Crystal  Case  Theory  Remark  Result
gas-phase dissociative electron attachment e⁻ + FeCp(OH) → FeCp⁻ + OH  -  ωB97M-V//ωB97X-D3(BJ)  not checked against measurements  0 K thermochemical threshold energy 3.76 eV
Σ37 (610)[001] symmetric tilt grain boundary in diamond-cubic Si  -  DFT (r2SCAN)  from thin grains and few k-points, so it can be tenths of an eV off  topmost occupied level with respect to the bulk VBM -0.23 eV; E_LUL − E_CBM,bulk 0.11 eV
elementary step Al(CH3)Cl* → AlCl* + CH3* on RhAl(110) with mixed Al/Rh termination  -  harmonic transition-state theory on RPBE//rev-vdW-DF2  -  lg(k_fwd/s⁻¹) at 200 °C 6.4; lg(k_fwd/s⁻¹) at 300 °C 7.4; lg(k_fwd/s⁻¹) at 400 °C 8.0; log10 of the reverse rate constant in s⁻¹ at 300 °C, per site at unit coverages 9.3
gas-phase ion-pair formation e⁻ + Mg(EtCp) → Mg⁺ + EtCp⁻ + e⁻  -  r2SCAN-D4//ωB97X-D3(BJ)  not checked against measurements  0 K thermochemical threshold energy 7.80 eV
amorphous SiO2 slab with an areal density of 4.1 OH per nm²  etch step (*O)2SiF2 + HF(g) → (*O)SiF3 + *OH (HF breaking the Si-O back bond; once the site has reacted with 1 HF), Si site, starting bonds (Å): F 1.57, F 1.58, O 1.59, O 1.61, cell 1.45 nm²  RPBE//r2SCAN+rVV10  not checked against measurements; one patch of a glass that a learned potential made; one site of one small amorphous model; the surface is metastable, as it has a lower form  adsorption energy of the reactant in the initial state, negative when bound -0.28 eV; reaction energy relative to the separated reactants -0.48 eV
bare α-Al2O3(0001)  C atom (in C4H10Ga; bonded to 3 H and C; C-C 1.53 Å) of reacted GaEt3 (split into C4H10Ga (on Al and O) and C2H5 (on Al)), coverage 0.73 per nm²  PBEsol ΔSCF on r2SCAN+rVV10 geometries  not checked against measurements; other products may be lower  C 1s CLS (zero at C attached to 3 H and C in gas-phase Et3Ga) 0.60 eV
the gas-phase dissociation MoO2EtCl → MoO2Cl + C2H5  -  PBE0-D3(BJ)//ωB97X-D3(BJ)  not checked against measurements  BDE(0 K) 2.81 eV
gas-phase dissociative electron attachment e⁻ + Ta(NtBu)(NMe2) → Ta(NMe2)⁻ + NtBu  -  PBE0-D3(BJ)//ωB97X-D3(BJ)  not checked against measurements  0 K thermochemical threshold energy 5.53 eV
gaseous BBr3(py)  py: pyridine  PBE0-D3(BJ)  -  shortest center-to-ligand B-Br distance 1.993 Å; r_max(B–Br), central atom to ligand 2.004 Å; central-atom-to-ligand B-N distance 1.601 Å; intrinsic atomic orbital charge on the central B -0.01 e; net atomic charge of the central boron atom by Bader partitioning 1.66 e
gaseous CuH(dmap)  name: (1-dimethylamino-2-propoxo)hydridocopper  ωB97X-D3(BJ)  -  copper–hydrogen distance (centre to ligand) 1.518 Å; interatomic distance d(Cu-O) 1.830 Å; interatomic distance d(Cu-N) 2.047 Å; bond angle ∠(H–Cu–N) 104 deg; bond angle ∠(H–Cu–O) 168 deg; bond angle ∠(N–Cu–O) 88 deg
reaction Al(CH3)2* + CuCl* → Al(CH3)2Cl* + Cu* on Cu(111)  -  RPBE//rev-vdW-DF2  this method puts whole depositions too far uphill  ΔE_rxn (species adsorbed separately) -0.10 eV
the reaction SiCl4* → SiCl3* + Cl* on Si-terminated tetragonal MoSi2(112) precovered with 3.2 CH per nm²  1.24 nm² cell  optB88-vdW//rev-vdW-DF2  the same calculation in rev-vdW-DF2 missed its lab check on clean surfaces' barriers; the saddle is mainly another motion than the bond's breaking  activation barrier relative to the adsorbed reactant 0.36 eV; reverse barrier referenced to the products adsorbed separately 2.22 eV; apparent activation energy relative to the gas-phase reactant -0.22 eV; change in apparent activation energy relative to the clean surface, both measured from the gas phase -0.58 eV